{"compound": "GaF3(01-12) at its fivefold site", "system": "reaction Ga(py)* + 3 F* → Ga vacancy + GaF3(py)(g) (py = pyridine) at a top Ga atom (originally bonded to 5 F), 2.01 nm² cell", "method": "RPBE//r²SCAN+rVV10", "remark": "not checked against measurements", "ΔE_des of the etch product [eV]": 1.97}
{"compound": "(10-14) facet of MnCl2", "system": "reaction Mn(NMe2)* + Cl* → Mn vacancy + MnCl(NMe2)(g) at a top Mn atom (originally bonded to 5 Cl), 1.58 nm² surface cell", "method": "r²SCAN+rVV10", "remark": "not checked against measurements", "ΔE_des of the etch product [eV]": 3.12}